Calculated properties

Within HSEsol, YBS3 in Pna2_1 is found to have a calculated E_gap of 3.2 eV. PbTiGeO5 in Fmmm (start: r²SCAN) was studied in GW (G0W0 from r2SCAN), where its calculated E_gap equals 4.8 eV. Mg3CdSe4 in P-43m was studied in HSE06, where its calculated E_gap equals 3.0 eV. La2V2As2O3 in I4/mmm was studied in r2SCAN, where its calculated E_gap equals 0.0 eV. CrMoO3 in R-3 was studied in r2SCANh, where its calculated E_gap equals 2.1 eV. As measured, RhAsS (phase not stated) has a band gap of 1.2 eV. RhAsS in Pca2_1 was studied in HSE06, where its calculated E_gap equals 1.9 eV. Na3LiFe4O8 in P4_332 was studied in r2SCAN+U, where its calculated E_gap equals 1.9 eV. GeO in R3m was studied in HSE06, where its calculated E_gap equals 2.0 eV. CsCd4Sb3 in P4/mmm was studied in HSE06, where its calculated E_gap equals 0.1 eV. SrCaMg2Si2 in P4mm (start: HSE06) was studied in GW (G0W0 from HSE06), where its calculated E_gap equals 0.6 eV. Sr2ScSbO6 in R-3 was studied in G0W0 with spin-orbit coupling, where its calculated E_gap equals 6.6 eV. AgSnSe2 in R-3m was studied in r2SCAN, where its calculated E_gap equals 0.0 eV.